First-principles data

Calculations on FrCoF₄ (space group P-1) with r²SCAN+U yield an electron DOS effective mass of 30 mₑ, an electron effective density of states (Nc) at room temperature of 4e+21 cm^-3, a gap to the next-higher conduction band in the same spin channel of 0.03 eV, a hole effective mass mh* of 45 mₑ, a density of states effective mass of holes of 19 mₑ and a 300 K effective density of valence-band states NV of 2.1e+21 cm^-3.
With r2SCAN meta-GGA, we obtain for Cu₄ScTe₄ (space group I-42m) a calculated VBM–CBM gap of 0.0 eV.
Calculations on Ag2Au3Ga2 (space group C2/m) with r2SCAN meta-GGA yield an Ag 4d projected DOS at the Fermi level (states/eV per Ag atom) of 0.049, an Au 5d projected DOS at the Fermi level (states/eV per Au atom) of 0.076, a Ga 4s projected DOS at the Fermi level (states/eV per Ga atom) of 0.11 and a Ga 4p projected DOS at the Fermi level (states/eV per Ga atom) of 0.33.
Calculations on Hf₃Zr₃GeSb₂ (space group P-62m) with r2SCAN meta-GGA yield an EFG tensor eigenvalue Vzz for Sb of 1.15 ×10²¹ V/m², an EFG asymmetry parameter η at the Sb site of 0.00, a magnitude of the Sb quadrupole coupling constant of 15.0 MHz and a highest-frequency Sb NQR line of 4.51 MHz.
Calculations on La6ScIn5 (space group P2/m) with r2SCAN meta-GGA yield an average QTAIM atomic volume of La of 27.2 Å^3, an average QTAIM atomic volume of Sc of 22.0 Å^3 and an average QTAIM atomic volume of In of 36.3 Å^3.
With r²SCAN+U, we obtain for Cu₂FeIrO₄ (space group P-3m1) a volume per atom of 12 A^3/atom.
With r²SCAN+U, we obtain for CaLaMnMoO₆ (space group Pc) a hole eff. mass (b direction) of 2.0 mₑ, an a-axis hole mass mh,a of 2.1 mₑ and an effective hole mass along the ab-plane normal of 14 mₑ.
Calculations on Ba₈IrAg₂ (space group C2/m) with r²SCAN+rVV10 yield a mean Bader effective charge QB of Ba of 0.60 e, a mean Bader effective charge QB of Ir of -2.09 e and a mean Bader effective charge QB of Ag of -1.35 e.
Calculations on Mg3Au4In7 (space group C2/m) with r2SCAN meta-GGA yield an elastic stiffness constant C11 of 101 GPa, an elastic stiffness constant C12 of 48.5 GPa, an elastic stiffness constant C13 of 55.5 GPa, an elastic stiffness constant C22 of 68.3 GPa, an elastic stiffness constant C23 of 45.8 GPa and an elastic stiffness constant C33 of 76.3 GPa.
With r2SCAN meta-GGA, we obtain for Nb₄InC₂Sb (space group P-6m2) a R at λ = 450 nm of 52 %, a R at λ = 550 nm of 50 %, a R at λ = 633 nm of 53 % and a R at λ = 650 nm of 53 %.
Calculations on Ni₂Ga (space group C2/m) with r2SCAN meta-GGA yield a mean Bader effective charge QB of Ni of -0.19 e and a mean Bader effective charge QB of Ga of 0.39 e.
With r²SCAN shifted to the HSE06 gap + SOC, we obtain for CaBiO₂Br (space group P2₁/m) a long-wavelength index of refraction of 2.02, an optical dielectric constant of 4.10, a RI at 589 nm of 2.09, a Δn(λ → ∞) of 0.121, a birefringence value (Δn) at λ = 589 nm of 0.138 and a νd of 22.
Calculations on Zr₂Ti₅Co₂Ni (space group P4/mbm) with r2SCAN meta-GGA yield a Zr 4d orbital occupancy per atom of 3.2, a DOS-weighted average of E − EF over occupied Zr 4d states of -1.63 eV, a Ti 3d orbital occupancy per atom of 2.9, a DOS-weighted average of E − EF over occupied Ti 3d states of -1.76 eV, a Co 3d orbital occupancy per atom of 7.9 and a DOS-weighted average of E − EF over occupied Co 3d states of -2.36 eV.
With r²SCAN + SOC, we obtain for Hg₇P₄Br₆ (space group P2₁/c) a r²SCAN bandgap including SOC of 1.91 eV.
With r²SCAN shifted to the HSE06 gap + SOC, we obtain for K₂PbBe₂F₈ (space group R-3m) a direct absorption onset at α = 1 μm⁻¹ of 6.53 eV, a calculated blueshift of the absorption onset from the bandgap of 0.09 eV, a direct absorption onset at α = 10 μm⁻¹ of 6.53 eV, an α_direct at λ = 589 nm of 0.00 per μm and a photovoltaic efficiency limit of a 0.5 μm film from direct optical transitions of 0.0 %.
With r2SCAN meta-GGA, we obtain for Ca₂NiRhGa (space group Imm2) a calculated VBM–CBM gap of 0.0 eV.
Calculations on MgCoGe₂ (space group Cmcm) with r2SCAN meta-GGA yield an elastic stiffness constant C11 of 170 GPa, an elastic stiffness constant C12 of 59.5 GPa, an elastic stiffness constant C13 of 99.1 GPa, an elastic stiffness constant C22 of 184 GPa, an elastic stiffness constant C23 of 50.5 GPa and an elastic stiffness constant C33 of 179 GPa.
With r2SCAN meta-GGA, we obtain for Li₇AsN₄ (space group P4₂/nmc) a formation enthalpy of -0.6 eV/atom.
With r²SCAN+U, we obtain for AcZnPuO6 (space group P312) a magnitude of ms(Pu) with SOC of 1.16 μB and a total spin moment (SOC included) of 0.97 μB per formula unit.
Calculations on MgPtZn₂ (space group Pnma) with r2SCAN meta-GGA yield an optical absorption per unit volume of a small spherical particle in water between 400 and 700 nm of 19 μm²/μm³ and an optical absorption per unit volume of a small spherical particle in water between 700 and 1350 nm of 4.7 μm²/μm³.
Calculations on PtZnSn (space group F-43m) with r2SCAN meta-GGA yield a real part of the relative permittivity at 633 nm of -13 and an ε2 at 633 nm of 4.3.
Calculations on Fr₄HfTe₄ (space group I-42m) with r²SCAN+rVV10 yield an electron DOS effective mass of 0.97 mₑ, an electron effective density of states (Nc) at room temperature of 2.4e+19 cm^-3, an energy offset of the second conduction band from the first of 0.19 eV, a hole effective mass mh* of 2.5 mₑ, a density of states effective mass of holes of 3.9 mₑ and a 300 K effective density of valence-band states NV of 1.9e+20 cm^-3.
With r2SCAN meta-GGA, we obtain for Ra₂SrIrO₆ (space group Fm-3m) a magnitude of ms(Ir) with SOC of 1.10 μB and a magnitude of ms(O) with SOC of 0.15 μB.
Calculations on Sr₃RhZn (space group Pmmn) with r2SCAN meta-GGA yield an optical absorption per unit volume of a small spherical particle in water between 400 and 700 nm of 26 μm²/μm³ and an optical absorption per unit volume of a small spherical particle in water between 700 and 1350 nm of 9.2 μm²/μm³.